{"formula": "IrPtSi2 (010) surface", "sg": "P2_1/m", "case": "5.3 Å thick film", "xc": "GGA-PBEsol", "average nearest-neighbor distance [angstrom]": 2.353, "film thickness (nucleus to nucleus) [angstrom]": 3.423, "shortest interatomic contact [angstrom]": 2.317}
{"formula": "In6Se5S", "sg": "Cm", "case": "sheet, 1 layer", "xc": "PBE+D3(BJ)", "average nearest-neighbor distance [angstrom]": 2.622, "thickness d from the bottommost to the topmost atom [angstrom]": 5.422, "length of lattice vector a [angstrom]": 6.928}